Relaxed structures from a DFT study of the etch step (*N)2Si(OH)2 + H2O(g) + NH3(g) → (*N)Si(OH)3 + *NH + NH3(g) (H2O breaking the Si-N back bond, with NH3 as the proton's relay; once the site has reacted with 1 H2O; the site also has a dative bond to *NH2) on β-Si3N4(0001) with 6.0 NH2 and 6.0 NH per nm²

They can include metastable forms and reference structures, such as a clean host or a free molecule. Learned potentials proposed many of the starting structures, and made any amorphous part.

A slab (H48N68O3Si45), relaxed in r2SCAN+rVV10 with the first 60 atoms held:
164
Lattice="13.1581 0 0 -6.5791 11.3953 0 0 0 25" pbc="T T F"
H 10.907 0.976 6
H 6.859 1.361 6
H 1.971 1.461 6
H 4.328 4.775 6
H 0.28 5.159 6
H 8.55 5.26 6
H -2.251 8.573 6
H 6.859 8.958 6
H 1.971 9.058 6
H 4.546 1.866 6.36
H -0.657 2.727 6.36
H 9.268 3.005 6.359
H -2.033 5.664 6.36
H 5.922 6.525 6.36
H 2.69 6.803 6.359
H 4.546 9.463 6.36
H -0.657 10.323 6.36
H -3.89 10.602 6.359
N 8.772 0 7.197
Si 10.487 0.212 7.197
Si 7.731 1.378 7.197
Si 1.52 2.207 7.197
N -0.203 2.392 7.197
N 4.609 2.426 7.197
N 8.752 2.779 7.197
N 2.193 3.798 7.197
Si 3.908 4.011 7.197
Si 1.152 5.177 7.197
Si 8.099 6.006 7.197
N -1.97 6.225 7.197
N 6.376 6.19 7.197
N 2.173 6.577 7.197
N -4.386 7.597 7.197
Si -2.672 7.809 7.197
Si 7.731 8.975 7.197
Si 1.52 9.804 7.197
N -0.203 9.989 7.197
N 4.609 10.023 7.197
N -4.406 10.375 7.197
N 4.386 0 8.649
N 10.985 1.02 8.649
N 1.97 1.372 8.649
N 6.782 1.406 8.649
Si 5.059 1.591 8.649
Si -1.152 2.42 8.649
Si 9.251 3.586 8.649
N -2.193 3.798 8.649
N 4.406 4.818 8.649
N 0.203 5.205 8.649
N 8.549 5.171 8.649
Si -1.52 5.39 8.649
Si 5.427 6.218 8.649
Si 2.672 7.384 8.649
N 4.386 7.597 8.649
N -2.173 8.617 8.649
N 1.97 8.969 8.649
N 6.782 9.003 8.649
Si 5.059 9.188 8.649
Si -1.152 10.017 8.649
Si -3.908 11.183 8.649
N 8.794 0.002 10.137
Si 10.518 0.205 10.12
Si 7.745 1.381 10.1
Si 1.507 2.215 10.081
N -0.22 2.403 10.114
N 4.631 2.425 10.096
N 8.764 2.787 10.097
N 2.189 3.797 10.128
Si 3.907 4.007 10.108
Si 1.157 5.185 10.106
Si 8.073 5.998 10.104
N -1.953 6.221 10.088
N 6.346 6.164 10.105
N 2.172 6.59 10.088
N 8.766 7.584 10.125
Si -2.673 7.799 10.098
Si 7.74 8.978 10.1
Si 1.518 9.804 10.103
N -0.21 9.993 10.096
N 4.628 10.012 10.099
N -4.394 10.373 10.092
N 2.007 1.348 11.446
Si 5.091 1.591 11.546
Si -1.496 5.401 11.545
Si 2.675 7.387 11.547
N -2.192 8.615 11.547
Si -1.165 10.005 11.55
N 4.401 0.001 11.649
N 11.044 0.995 11.606
N 6.812 1.398 11.562
Si -1.149 2.433 11.573
Si 9.246 3.607 11.552
N -2.195 3.81 11.633
N 4.319 4.824 11.573
N 0.223 5.189 11.566
N 8.522 5.169 11.559
Si 5.391 6.181 11.567
N 4.39 7.591 11.639
N 1.959 8.962 11.551
N 6.8 8.998 11.553
Si 5.087 9.167 11.551
Si -3.898 11.181 11.552
H 2.308 2.021 12.142
N 4.642 2.513 12.915
N 8.768 2.717 12.941
N 6.411 6.188 12.943
N -2.046 6.272 12.899
N 2.203 6.494 12.918
N -0.156 9.977 12.93
N 4.58 10.019 12.942
N -4.439 10.335 12.937
Si 10.475 0.174 13.045
Si 7.755 1.343 13.013
Si 8.109 6.009 13.019
Si -2.703 7.839 13.011
Si 7.713 8.963 13.026
Si 1.534 9.774 13.019
Si 3.818 4.019 13.061
Si 1.16 5.148 13.051
N 2.19 11.362 13.139
N -0.301 2.602 13.17
N 8.756 7.601 13.18
N 2.116 3.723 13.33
H -0.493 3.579 13.446
H 9.51 2.728 13.636
H -2.407 5.643 13.613
H 2.939 6.485 13.621
H 6.058 6.845 13.638
H 4.19 9.375 13.628
H 5.261 2.261 13.692
H -0.663 10.299 13.743
H -3.847 10.547 13.735
H -0.986 2.118 13.771
H 3.525 1.71 13.852
Si 1.368 2.262 14.27
H 0.941 0.057 14.387
O 2.763 1.374 14.37
N 8.69 5.189 14.428
N 0.094 5.261 14.382
N -2.212 8.67 14.45
N 6.727 8.888 14.442
N 2.076 8.959 14.434
N 10.898 0.98 14.511
N 6.813 1.475 14.467
N 4.326 4.884 14.461
H -0.542 6.036 14.46
H 8.379 4.245 14.594
H 5.304 5.084 14.607
H 1.787 8.008 14.608
H 6.082 9.644 14.616
O 0.484 0.83 14.739
H -1.242 8.591 14.722
H 11.825 0.775 14.898
H 6.928 2.308 15.025
H 6.678 0.674 15.064
H 10.18 0.994 15.219
H 0.353 4.806 15.247
H -2.811 8.507 15.247
H 3.847 4.62 15.311
H 8.676 5.74 15.275
H 7.23 8.645 15.285
H 2.15 9.503 15.28
O 1.04 3.077 15.695
H 0.725 2.438 16.339

A slab (H48N68O3Si45), relaxed in r2SCAN+rVV10 with the first 60 atoms held:
164
Lattice="13.1581 0 0 -6.5791 11.3953 0 0 0 25" pbc="T T F"
H 10.907 0.976 6
H 6.859 1.361 6
H 1.971 1.461 6
H 4.328 4.775 6
H 0.28 5.159 6
H 8.55 5.26 6
H -2.251 8.573 6
H 6.859 8.958 6
H 1.971 9.058 6
H 4.546 1.866 6.36
H -0.657 2.727 6.36
H 9.269 3.005 6.359
H -2.033 5.664 6.36
H 5.922 6.525 6.36
H 2.689 6.803 6.359
H 4.546 9.463 6.36
H -0.657 10.323 6.36
H -3.89 10.602 6.359
N 8.772 0 7.197
Si 10.487 0.212 7.197
Si 7.731 1.379 7.197
Si 1.52 2.207 7.197
N -0.203 2.392 7.197
N 4.609 2.426 7.197
N 8.752 2.779 7.197
N 2.193 3.798 7.197
Si 3.908 4.011 7.197
Si 1.152 5.177 7.197
Si 8.099 6.006 7.197
N -1.97 6.225 7.197
N 6.376 6.191 7.197
N 2.173 6.577 7.197
N -4.386 7.597 7.197
Si -2.672 7.809 7.197
Si 7.731 8.975 7.197
Si 1.52 9.804 7.197
N -0.203 9.989 7.197
N 4.609 10.023 7.197
N -4.406 10.375 7.197
N 4.386 0 8.649
N 10.985 1.02 8.649
N 1.97 1.372 8.649
N 6.783 1.406 8.649
Si 5.059 1.591 8.649
Si -1.152 2.42 8.649
Si 9.251 3.586 8.649
N -2.193 3.799 8.649
N 4.406 4.818 8.649
N 0.203 5.205 8.649
N 8.549 5.171 8.649
Si -1.52 5.389 8.649
Si 5.427 6.218 8.649
Si 2.672 7.384 8.649
N 4.386 7.597 8.649
N -2.173 8.617 8.649
N 1.97 8.969 8.649
N 6.782 9.003 8.649
Si 5.059 9.188 8.649
Si -1.152 10.017 8.649
Si -3.908 11.183 8.649
N 8.765 0.001 10.126
Si 10.484 0.199 10.096
Si 7.736 1.395 10.103
Si 1.502 2.215 10.092
N -0.222 2.401 10.086
N 4.632 2.421 10.094
N 8.758 2.798 10.098
Si 3.92 4 10.118
Si 1.158 5.189 10.124
Si 8.084 6.005 10.099
N -1.935 6.215 10.104
N 6.359 6.184 10.091
N 2.178 6.593 10.095
N -4.382 7.592 10.131
Si -2.658 7.796 10.104
Si 7.743 8.984 10.101
Si 1.508 9.804 10.1
N -0.215 9.984 10.092
N 4.618 10.014 10.091
N -4.379 10.369 10.092
N 2.196 3.802 10.175
N 10.969 1.005 11.545
N 2.004 1.334 11.453
Si -1.183 2.409 11.53
Si 2.683 7.407 11.547
Si -3.88 11.181 11.542
N 6.795 1.431 11.559
Si 5.074 1.589 11.555
Si 9.245 3.611 11.558
N -2.192 3.806 11.648
N 4.404 4.803 11.585
N 0.243 5.204 11.613
N 8.54 5.188 11.555
Si -1.487 5.383 11.568
Si 5.416 6.216 11.552
N 4.398 7.612 11.632
N -2.162 8.606 11.557
N 1.959 8.974 11.555
N 6.81 9.051 11.561
Si 5.087 9.199 11.553
Si -1.142 10.001 11.559
N -2.167 11.386 11.659
H 2.214 1.969 12.217
N -0.19 2.41 12.903
N 4.512 2.446 12.923
N 8.752 2.736 12.942
N -2.046 6.248 12.936
N 6.454 6.288 12.896
N 2.244 6.501 12.923
N -0.14 10.008 12.942
N 4.579 10.068 12.934
Si 10.476 0.237 13.022
Si 7.722 1.372 13.021
Si 8.132 6.052 13.002
Si -2.671 7.84 13.022
Si 7.726 9.004 13.034
Si 1.554 9.809 13.019
N -4.412 10.4 12.988
H 0.333 1.56 13.059
Si 3.962 4.059 13.102
Si 1.179 5.172 13.096
N 8.771 0.009 13.179
N -4.374 7.644 13.18
H 4.141 1.8 13.616
H 9.504 2.702 13.628
N 2.266 3.894 13.588
H -2.509 5.621 13.597
H 3.021 6.466 13.583
H 6.093 6.932 13.598
H 4.184 9.436 13.63
H -3.627 10.28 13.633
H -0.482 10.693 13.616
H -0.659 2.698 13.746
H 1.95 0.621 14.122
H -0.638 6.009 14.289
N 6.715 1.299 14.421
N 4.593 4.959 14.42
H 5.584 5.14 14.438
N 8.674 5.212 14.413
N -2.219 8.737 14.423
N 6.728 8.916 14.439
N 2.134 8.974 14.414
N 10.874 1.103 14.468
H 8.361 4.259 14.534
N 0.142 5.387 14.49
H 1.862 8.009 14.531
H 6.048 2.042 14.577
H -1.244 8.955 14.564
H 6.073 9.669 14.59
O 2.347 1.283 14.716
H 11.819 1.234 14.798
Si 1.947 2.849 14.936
H 10.278 0.855 15.246
H 7.192 1.051 15.277
H 0.045 3.813 15.311
H 4.242 4.648 15.317
H 8.608 5.735 15.274
H 0.677 5.772 15.263
H -2.672 8.456 15.281
H 7.236 8.706 15.287
H 2.082 9.487 15.282
O 0.442 2.939 15.559
O 3.013 3.311 16.118
H 2.951 2.782 16.916

A slab (H48N68O3Si45), relaxed in r2SCAN+rVV10 with the first 60 atoms held:
164
Lattice="13.1581 0 0 -6.5791 11.3953 0 0 0 25" pbc="T T F"
H 10.907 0.976 6
H 6.859 1.361 6
H 1.971 1.461 6
H 4.328 4.775 6
H 0.28 5.159 6
H 8.55 5.26 6
H -2.251 8.573 6
H 6.859 8.958 6
H 1.971 9.058 6
H 4.546 1.866 6.36
H -0.657 2.727 6.36
H 9.269 3.005 6.359
H -2.033 5.664 6.36
H 5.922 6.525 6.36
H 2.689 6.803 6.359
H 4.546 9.463 6.36
H -0.657 10.323 6.36
H -3.89 10.602 6.359
N 8.772 0 7.197
Si 10.487 0.212 7.197
Si 7.731 1.379 7.197
Si 1.52 2.207 7.197
N -0.203 2.392 7.197
N 4.609 2.426 7.197
N 8.752 2.779 7.197
N 2.193 3.798 7.197
Si 3.908 4.011 7.197
Si 1.152 5.177 7.197
Si 8.099 6.006 7.197
N -1.97 6.225 7.197
N 6.376 6.191 7.197
N 2.173 6.577 7.197
N -4.386 7.597 7.197
Si -2.672 7.809 7.197
Si 7.731 8.975 7.197
Si 1.52 9.804 7.197
N -0.203 9.989 7.197
N 4.609 10.023 7.197
N -4.406 10.375 7.197
N 4.386 0 8.649
N 10.985 1.02 8.649
N 1.97 1.372 8.649
N 6.783 1.406 8.649
Si 5.059 1.591 8.649
Si -1.152 2.42 8.649
Si 9.251 3.586 8.649
N -2.193 3.799 8.649
N 4.406 4.818 8.649
N 0.203 5.205 8.649
N 8.549 5.171 8.649
Si -1.52 5.389 8.649
Si 5.427 6.218 8.649
Si 2.672 7.384 8.649
N 4.386 7.597 8.649
N -2.173 8.617 8.649
N 1.97 8.969 8.649
N 6.782 9.003 8.649
Si 5.059 9.188 8.649
Si -1.152 10.017 8.649
Si -3.908 11.183 8.649
N 8.766 0.01 10.125
Si 10.484 0.201 10.099
Si 7.733 1.402 10.105
Si 1.509 2.213 10.084
N -0.221 2.399 10.091
N 4.635 2.426 10.089
N 8.765 2.798 10.1
Si 3.917 4.002 10.115
Si 1.159 5.189 10.125
Si 8.083 5.999 10.103
N -1.933 6.212 10.106
N 6.356 6.174 10.095
N 2.174 6.597 10.098
N 8.775 7.585 10.129
Si -2.661 7.793 10.104
Si 7.743 8.976 10.1
Si 1.507 9.815 10.096
N -0.215 9.985 10.092
N 4.619 10.018 10.092
N -4.383 10.363 10.086
N 2.194 3.801 10.171
N 2.056 1.337 11.426
Si 5.063 1.587 11.55
Si -1.185 2.392 11.539
Si 2.688 7.432 11.535
N 1.965 8.994 11.548
Si -3.879 11.165 11.54
N 10.966 1.001 11.561
N 6.786 1.436 11.558
Si 9.254 3.607 11.565
N 4.373 4.816 11.584
N 0.25 5.191 11.625
N 8.545 5.18 11.557
Si -1.485 5.387 11.576
Si 5.412 6.212 11.557
N 4.402 7.616 11.629
N -2.172 8.606 11.554
N 6.807 9.034 11.557
Si 5.091 9.201 11.554
Si -1.147 9.995 11.559
N -2.175 3.799 11.665
N -2.166 11.38 11.662
H 2.367 1.943 12.178
H 0.678 2.79 12.8
H 0.245 1.261 12.873
N -0.148 2.203 12.909
N 4.462 2.457 12.892
N 8.752 2.73 12.943
N -2.043 6.265 12.925
N 6.447 6.254 12.907
N 2.22 6.589 12.932
N -0.151 9.985 12.945
N 4.574 10.07 12.934
Si 10.451 0.229 13.031
Si 7.71 1.374 13.021
Si 8.133 6.036 13.01
Si -2.686 7.847 13.023
Si 7.723 8.996 13.034
Si 1.543 9.802 13.024
N -4.441 10.387 12.958
Si 3.913 4.065 13.089
Si 1.158 5.289 13.127
N 8.75 0.005 13.178
N -4.385 7.631 13.183
H 4.172 1.846 13.65
H 9.506 2.678 13.628
N 2.195 3.935 13.565
H -2.424 5.643 13.637
H 2.966 6.594 13.624
H 6.085 6.891 13.613
H 4.215 9.432 13.643
H -0.502 10.657 13.626
H -3.753 10.432 13.706
N 6.687 1.315 14.412
N 4.546 4.914 14.433
N 8.676 5.2 14.422
H -0.414 6.359 14.423
N -2.229 8.721 14.44
N 6.722 8.903 14.44
N 2.114 8.997 14.444
N 10.831 1.106 14.466
H -0.025 2.563 14.514
H 8.372 4.244 14.543
H 5.539 5.072 14.498
H 6.037 2.073 14.566
N 0.231 5.587 14.556
H 1.781 8.065 14.643
H -1.251 8.921 14.588
H 6.102 9.679 14.622
H 11.772 1.319 14.751
H -0.298 4.81 14.94
Si 1.935 3.283 15.159
H 10.273 0.84 15.265
H 7.153 1.063 15.272
O 2.986 2.025 15.312
H 4.091 4.828 15.331
H 8.602 5.723 15.283
H -2.677 8.407 15.289
H 7.222 8.642 15.279
H 2.098 9.572 15.275
O 0.396 2.816 15.391
H 2.897 1.505 16.113
H 1.737 5.097 16.334
O 2.32 4.327 16.368

A slab (H51N69O3Si45), relaxed in r2SCAN+rVV10 with the first 60 atoms held:
168
Lattice="13.1581 0 0 -6.5791 11.3953 0 0 0 25" pbc="T T F"
H 10.907 0.976 6
H 6.859 1.361 6
H 1.971 1.461 6
H 4.328 4.775 6
H 0.28 5.159 6
H 8.55 5.26 6
H -2.251 8.573 6
H 6.859 8.958 6
H 1.971 9.058 6
H 4.546 1.866 6.36
H -0.657 2.727 6.36
H 9.269 3.005 6.359
H -2.033 5.664 6.36
H 5.922 6.525 6.36
H 2.689 6.803 6.359
H 4.546 9.463 6.36
H -0.657 10.323 6.36
H -3.89 10.602 6.359
N 8.772 0 7.197
Si 10.487 0.212 7.197
Si 7.731 1.379 7.197
Si 1.52 2.207 7.197
N -0.203 2.392 7.197
N 4.609 2.426 7.197
N 8.752 2.779 7.197
N 2.193 3.798 7.197
Si 3.908 4.011 7.197
Si 1.152 5.177 7.197
Si 8.099 6.006 7.197
N -1.97 6.225 7.197
N 6.376 6.191 7.197
N 2.173 6.577 7.197
N -4.386 7.597 7.197
Si -2.672 7.809 7.197
Si 7.731 8.975 7.197
Si 1.52 9.804 7.197
N -0.203 9.989 7.197
N 4.609 10.023 7.197
N -4.406 10.375 7.197
N 4.386 0 8.649
N 10.985 1.02 8.649
N 1.97 1.372 8.649
N 6.783 1.406 8.649
Si 5.059 1.591 8.649
Si -1.152 2.42 8.649
Si 9.251 3.586 8.649
N -2.193 3.799 8.649
N 4.406 4.818 8.649
N 0.203 5.205 8.649
N 8.549 5.171 8.649
Si -1.52 5.389 8.649
Si 5.427 6.218 8.649
Si 2.672 7.384 8.649
N 4.386 7.597 8.649
N -2.173 8.617 8.649
N 1.97 8.969 8.649
N 6.782 9.003 8.649
Si 5.059 9.188 8.649
Si -1.152 10.017 8.649
Si -3.908 11.183 8.649
Si 10.504 0.198 10.112
Si 7.742 1.377 10.096
Si 1.518 2.189 10.147
N -0.217 2.401 10.104
N 4.62 2.415 10.089
N 8.756 2.787 10.09
N 2.19 3.784 10.12
Si 3.906 3.997 10.098
Si 1.162 5.174 10.096
Si 8.074 6.009 10.099
N -1.967 6.223 10.083
N 6.351 6.183 10.1
N 2.172 6.585 10.089
N 8.768 7.596 10.133
Si -2.671 7.806 10.098
Si 7.739 8.991 10.1
Si 1.509 9.802 10.103
N -0.216 9.99 10.093
N 4.629 10.011 10.098
N -4.388 10.383 10.093
N 2.206 11.391 10.127
N 6.81 1.408 11.548
Si -1.217 2.44 11.504
Si 9.22 3.606 11.543
N 0.203 5.191 11.544
Si -1.507 5.399 11.529
N 4.397 0.009 11.646
N 11.009 1.001 11.583
N 1.917 1.346 11.618
Si 5.092 1.602 11.551
N 10.931 3.824 11.6
N 4.362 4.808 11.551
N 8.51 5.173 11.558
Si 5.388 6.189 11.556
Si 2.662 7.392 11.551
N 4.38 7.593 11.64
N -2.166 8.598 11.556
N 1.947 8.965 11.553
N 6.802 9.012 11.559
Si 5.077 9.175 11.558
Si -1.158 10.009 11.556
Si -3.899 11.196 11.556
N 4.644 2.502 12.916
N 8.755 2.729 12.934
N -2.012 6.247 12.918
N 6.394 6.207 12.94
N 2.17 6.503 12.924
N -0.157 10.007 12.942
N 4.561 10.026 12.939
N -4.33 10.248 12.929
Si 7.728 1.358 13.016
N -0.289 2.618 13.018
Si 3.821 3.994 13.004
Si 1.162 5.131 12.999
Si 8.083 5.994 13.014
Si -2.679 7.812 13.013
Si 7.736 8.918 13.011
Si 1.541 9.802 13.017
N 8.771 0 13.145
Si 10.48 0.196 13.06
N 2.111 3.711 13.131
Si 1.497 2.003 13.238
N 8.778 7.559 13.188
H -0.451 3.557 13.39
H 4.261 1.886 13.633
H -2.34 5.614 13.638
H 2.921 6.458 13.614
H 6.041 6.861 13.637
H 4.134 9.39 13.613
H -3.552 10.158 13.583
H -0.489 10.692 13.621
H -0.838 2.023 13.658
H 9.42 2.854 13.69
H -5.444 11.263 13.79
O 0.603 0.673 13.927
N 6.75 1.29 14.435
N 4.214 4.919 14.415
N 0.153 5.14 14.426
N -2.233 8.697 14.429
N 6.739 8.886 14.418
N 2.116 8.984 14.419
N 11.023 0.866 14.532
O 2.674 1.716 14.498
N 8.544 5.145 14.477
H -1.256 8.924 14.546
H 6.059 9.627 14.519
H 6.079 2.025 14.6
H 8.044 4.268 14.586
H 5.187 5.089 14.617
H -0.329 6.018 14.579
H 1.821 8.039 14.608
H 11.984 0.666 14.787
H 2.441 0.903 14.953
H 10.664 1.684 15.007
H -1.481 4.186 15.117
H 10.128 4.356 15.122
H 3.698 4.651 15.242
H 7.237 1.019 15.277
H 0.694 4.87 15.254
H 8.342 5.733 15.28
H -2.645 8.363 15.289
H 7.242 8.735 15.282
H 2.2 9.541 15.257
O 10.85 3.76 15.412
H 2.088 2.998 16.024
N 1.631 3.644 16.67
H 0.799 3.172 17.008
H 2.239 3.755 17.473

A slab (H51N69O3Si45), relaxed in r2SCAN+rVV10 with the first 60 atoms held:
168
Lattice="13.1581 0 0 -6.5791 11.3953 0 0 0 25" pbc="T T F"
H 10.907 0.976 6
H 6.859 1.361 6
H 1.971 1.461 6
H 4.328 4.775 6
H 0.28 5.159 6
H 8.55 5.26 6
H -2.251 8.573 6
H 6.859 8.958 6
H 1.971 9.058 6
H 4.546 1.866 6.36
H -0.657 2.727 6.36
H 9.269 3.005 6.359
H -2.033 5.664 6.36
H 5.922 6.525 6.36
H 2.689 6.803 6.359
H 4.546 9.463 6.36
H -0.657 10.323 6.36
H -3.89 10.602 6.359
N 8.772 0 7.197
Si 10.487 0.212 7.197
Si 7.731 1.379 7.197
Si 1.52 2.207 7.197
N -0.203 2.392 7.197
N 4.609 2.426 7.197
N 8.752 2.779 7.197
N 2.193 3.798 7.197
Si 3.908 4.011 7.197
Si 1.152 5.177 7.197
Si 8.099 6.006 7.197
N -1.97 6.225 7.197
N 6.376 6.191 7.197
N 2.173 6.577 7.197
N -4.386 7.597 7.197
Si -2.672 7.809 7.197
Si 7.731 8.975 7.197
Si 1.52 9.804 7.197
N -0.203 9.989 7.197
N 4.609 10.023 7.197
N -4.406 10.375 7.197
N 4.386 0 8.649
N 10.985 1.02 8.649
N 1.97 1.372 8.649
N 6.783 1.406 8.649
Si 5.059 1.591 8.649
Si -1.152 2.42 8.649
Si 9.251 3.586 8.649
N -2.193 3.799 8.649
N 4.406 4.818 8.649
N 0.203 5.205 8.649
N 8.549 5.171 8.649
Si -1.52 5.389 8.649
Si 5.427 6.218 8.649
Si 2.672 7.384 8.649
N 4.386 7.597 8.649
N -2.173 8.617 8.649
N 1.97 8.969 8.649
N 6.782 9.003 8.649
Si 5.059 9.188 8.649
Si -1.152 10.017 8.649
Si -3.908 11.183 8.649
Si 10.504 0.197 10.112
Si 7.742 1.378 10.096
Si 1.518 2.189 10.147
N -0.218 2.401 10.105
N 4.62 2.415 10.089
N 8.756 2.787 10.09
N 2.19 3.784 10.119
Si 3.906 3.997 10.098
Si 1.161 5.174 10.096
Si 8.074 6.009 10.099
N -1.967 6.223 10.083
N 6.351 6.183 10.1
N 2.172 6.585 10.089
N 8.768 7.596 10.132
Si -2.671 7.806 10.098
Si 7.739 8.99 10.1
Si 1.509 9.802 10.103
N -0.216 9.99 10.093
N 4.629 10.011 10.098
N -4.388 10.383 10.093
N 2.205 11.391 10.126
N 6.809 1.41 11.549
Si -1.217 2.44 11.504
Si 9.22 3.606 11.543
N 0.203 5.192 11.544
Si -1.508 5.399 11.528
N 4.397 0.009 11.646
N 11.009 1.001 11.583
N 1.917 1.346 11.618
Si 5.091 1.601 11.551
N 10.931 3.824 11.601
N 4.362 4.806 11.551
N 8.51 5.174 11.557
Si 5.388 6.188 11.557
Si 2.663 7.392 11.551
N 4.381 7.593 11.64
N -2.165 8.597 11.556
N 1.947 8.965 11.553
N 6.802 9.012 11.559
Si 5.078 9.174 11.558
Si -1.158 10.009 11.556
Si -3.899 11.196 11.556
N 4.638 2.498 12.917
N 8.754 2.73 12.934
N -2.011 6.246 12.92
N 6.395 6.206 12.94
N 2.171 6.504 12.924
N -0.157 10.008 12.942
N 4.561 10.025 12.939
N -4.329 10.248 12.928
Si 7.728 1.358 13.016
N -0.291 2.619 13.02
Si 3.819 3.992 13.004
Si 1.162 5.133 12.998
Si 8.083 5.995 13.014
Si -2.678 7.811 13.013
Si 7.736 8.917 13.011
Si 1.541 9.803 13.018
N 8.771 0 13.145
Si 10.48 0.195 13.058
N 2.109 3.712 13.128
Si 1.493 2.003 13.237
N 8.779 7.559 13.188
H -0.451 3.559 13.39
H 4.258 1.882 13.634
H -2.344 5.613 13.637
H 2.924 6.456 13.612
H 6.04 6.857 13.638
H 4.134 9.39 13.613
H -3.552 10.159 13.584
H -0.489 10.693 13.621
H -0.842 2.026 13.661
H 9.418 2.857 13.691
H -5.446 11.26 13.783
O 0.597 0.669 13.917
N 6.751 1.292 14.435
N 4.211 4.919 14.412
N 0.157 5.146 14.43
N -2.233 8.697 14.429
N 6.74 8.885 14.418
N 2.116 8.985 14.419
N 11.023 0.868 14.53
O 2.659 1.722 14.504
N 8.549 5.15 14.478
H -1.255 8.925 14.546
H 6.06 9.626 14.521
H 6.081 2.028 14.6
H 8.044 4.277 14.6
H 5.184 5.086 14.619
H -0.327 6.023 14.577
H 1.824 8.039 14.607
H 11.984 0.664 14.788
H 2.419 0.911 14.961
H 10.657 1.676 15.014
H -1.478 4.193 15.122
H 10.131 4.361 15.119
H 3.682 4.673 15.238
H 7.237 1.021 15.278
H 0.713 4.897 15.254
H 8.361 5.745 15.279
H -2.644 8.363 15.289
H 7.243 8.732 15.282
H 2.2 9.541 15.257
O 10.852 3.767 15.415
H 2.122 3.03 16.025
N 1.713 3.698 16.682
H 0.866 3.266 17.036
H 2.344 3.769 17.472

A slab (H51N69O3Si45), relaxed in r2SCAN+rVV10 with the first 60 atoms held:
168
Lattice="13.1581 0 0 -6.5791 11.3953 0 0 0 25" pbc="T T F"
H 10.907 0.976 6
H 6.859 1.361 6
H 1.971 1.461 6
H 4.328 4.775 6
H 0.28 5.159 6
H 8.55 5.26 6
H -2.251 8.573 6
H 6.859 8.958 6
H 1.971 9.058 6
H 4.546 1.866 6.36
H -0.657 2.727 6.36
H 9.269 3.005 6.359
H -2.033 5.664 6.36
H 5.922 6.525 6.36
H 2.689 6.803 6.359
H 4.546 9.463 6.36
H -0.657 10.323 6.36
H -3.89 10.602 6.359
N 8.772 0 7.197
Si 10.487 0.212 7.197
Si 7.731 1.379 7.197
Si 1.52 2.207 7.197
N -0.203 2.392 7.197
N 4.609 2.426 7.197
N 8.752 2.779 7.197
N 2.193 3.798 7.197
Si 3.908 4.011 7.197
Si 1.152 5.177 7.197
Si 8.099 6.006 7.197
N -1.97 6.225 7.197
N 6.376 6.191 7.197
N 2.173 6.577 7.197
N -4.386 7.597 7.197
Si -2.672 7.809 7.197
Si 7.731 8.975 7.197
Si 1.52 9.804 7.197
N -0.203 9.989 7.197
N 4.609 10.023 7.197
N -4.406 10.375 7.197
N 4.386 0 8.649
N 10.985 1.02 8.649
N 1.97 1.372 8.649
N 6.783 1.406 8.649
Si 5.059 1.591 8.649
Si -1.152 2.42 8.649
Si 9.251 3.586 8.649
N -2.193 3.799 8.649
N 4.406 4.818 8.649
N 0.203 5.205 8.649
N 8.549 5.171 8.649
Si -1.52 5.389 8.649
Si 5.427 6.218 8.649
Si 2.672 7.384 8.649
N 4.386 7.597 8.649
N -2.173 8.617 8.649
N 1.97 8.969 8.649
N 6.782 9.003 8.649
Si 5.059 9.188 8.649
Si -1.152 10.017 8.649
Si -3.908 11.183 8.649
Si 10.507 0.196 10.109
Si 7.743 1.378 10.094
Si 1.516 2.189 10.147
N -0.219 2.404 10.105
N 4.62 2.415 10.089
N 8.755 2.785 10.088
N 2.191 3.785 10.124
Si 3.907 3.998 10.099
Si 1.161 5.175 10.097
Si 8.075 6.009 10.1
N -1.963 6.223 10.083
N 6.351 6.181 10.1
N 2.175 6.585 10.088
N 8.769 7.596 10.127
Si -2.669 7.804 10.101
Si 7.741 8.988 10.098
Si 1.508 9.799 10.104
N -0.216 9.991 10.095
N 4.627 10.009 10.098
N -4.391 10.384 10.092
N 2.208 11.39 10.137
N 6.806 1.401 11.546
Si 5.085 1.595 11.548
Si -1.214 2.451 11.508
Si 9.219 3.612 11.539
N 0.208 5.195 11.547
Si -1.506 5.407 11.536
Si 2.671 7.387 11.549
N 4.388 0.007 11.647
N 11.019 1.001 11.583
N 1.903 1.347 11.618
N 10.929 3.829 11.597
N 4.367 4.803 11.555
N 8.507 5.174 11.553
Si 5.401 6.183 11.563
N 4.388 7.587 11.642
N -2.165 8.593 11.558
N 1.95 8.962 11.556
N 6.8 9.008 11.554
Si 5.081 9.167 11.553
Si -1.168 10.004 11.556
Si -3.911 11.196 11.557
N 4.638 2.487 12.918
N 8.758 2.716 12.921
N -2.004 6.25 12.926
N 6.408 6.193 12.948
N 2.19 6.495 12.922
N -0.155 10.018 12.934
N 4.55 10.017 12.933
N -4.355 10.257 12.925
Si 10.48 0.19 13.035
Si 7.73 1.352 13.003
N -0.293 2.648 13.02
Si 3.824 3.985 13.004
Si 1.172 5.13 12.999
Si 8.103 5.989 13.026
Si -2.676 7.814 13.032
Si 7.732 8.912 13.009
Si 1.536 9.794 13.019
Si 1.475 1.994 13.242
N 2.115 3.705 13.152
N 8.779 7.565 13.174
N 2.195 11.388 13.179
H -0.425 3.603 13.38
H 4.208 1.868 13.607
H 9.459 2.795 13.65
H -2.382 5.618 13.629
H 2.944 6.444 13.608
H 6.064 6.855 13.643
H 4.119 9.382 13.604
H -3.612 10.218 13.62
H -0.506 10.67 13.631
H -0.867 2.114 13.688
H -5.526 11.257 13.791
O 0.532 0.676 13.919
N 6.747 1.331 14.441
N 4.239 4.905 14.418
N 0.147 5.123 14.399
N 8.668 5.154 14.434
N 6.727 8.866 14.411
N 2.096 8.957 14.42
N 10.989 1.007 14.477
O 2.66 1.644 14.458
H 6.115 2.122 14.506
H 1.799 8 14.547
N -2.227 8.642 14.456
H 6.042 9.604 14.495
H 8.251 4.258 14.639
H 5.219 5.094 14.574
H -0.46 5.913 14.563
H -1.284 8.938 14.639
H 11.91 0.724 14.806
H 2.472 0.783 14.851
H 10.316 1.037 15.227
H 0.594 4.799 15.245
H -2.877 8.811 15.207
H 7.312 1.258 15.279
H 3.791 4.567 15.259
H 8.696 5.739 15.259
H 7.264 8.774 15.264
H 2.053 9.481 15.282
H 5.128 0.61 16.003
O -4.206 10.422 16.166
H -5.036 10.887 16.309
H 3.954 1.663 16.351
H -3.495 11.014 16.522
N 4.411 0.823 16.694
H 4.876 1.044 17.565
